Calculations on a neutral Cu vacancy (site 4 of 5) in SrMgCu10 (space group Pmmm) (24-atom cell, from the pure elements) with MACE-MPA-0 (machine-learned potential) yield an E_form of 0.55 eV.
Calculations on a neutral Si antisite on the Cu site (Si_Cu) in BaCu2Si (space group R-3m) (32-site supercell) with DFT-r2SCAN yield a DOS near E_F (about ±0.4 eV) of 0.379 states/eV per atom.
With DFT-r2SCAN, we obtain for a (010) slab of Ca3Sr4Zn2 (space group C2/m) (film 4.2 angstroms in thickness) (remark: doubtful) a DOS near E_F (about ±0.2 eV) of 1.038 states/eV per atom.
With DFT-HSE06, we obtain for a (010) slab of Fe6Ni5Pd (space group Cmmm) (film 15.9 angstroms in thickness) a DOS near E_F (about ±0.2 eV) of 0.308 states/eV per atom, a spin polarization P close to the Fermi level of -28.25 % and a maximum spin magnetic moment on a single atom of 3.389 Bohr magnetons.